Simulation summary

Calculations on gaseous Si(OMe)2(OiPr)⁻ (singlet, anion of: isopropoxodimethoxosilicon) with ωB97X-D3(BJ) yield a shortest center-to-ligand Si-O distance of 1.722 Å, a maximum centre-to-ligand Si–O distance of 1.757 Å, a smallest O–Si–O valence angle of 95 degrees and a largest O–Si–O bond angle of 101 degrees.
With ωB97X-D3(BJ), we obtain for gaseous Si(OH)2(OMe)2 (name: dihydroxydimethoxysilane) a shortest center-to-ligand Si-O distance of 1.627 Å, a maximum centre-to-ligand Si–O distance of 1.637 Å, a smallest O–Si–O valence angle of 107 degrees and a largest O–Si–O bond angle of 115 degrees.
Calculations on gaseous SiO(OH) (name: hydroxooxosilicon) with ωB97X-D3(BJ) yield a shortest center-to-ligand Si-O distance of 1.525 Å, a maximum centre-to-ligand Si–O distance of 1.631 Å and a θ(O–Si–O) of 127 degrees.
With ωB97X-D3(BJ), we obtain for gaseous Si(OH)4⁺ (doublet, cation of: tetrahydroxysilane) a shortest center-to-ligand Si-O distance of 1.580 Å, a maximum centre-to-ligand Si–O distance of 1.685 Å, a smallest O–Si–O valence angle of 82 degrees and a largest O–Si–O bond angle of 124 degrees.
Calculations on gaseous Si(OMe)3(OPh) (name: trimethoxy(phenoxy)silane) with ωB97X-D3(BJ) yield a shortest center-to-ligand Si-O distance of 1.626 Å, a maximum centre-to-ligand Si–O distance of 1.639 Å, a smallest O–Si–O valence angle of 106 degrees and a largest O–Si–O bond angle of 113 degrees.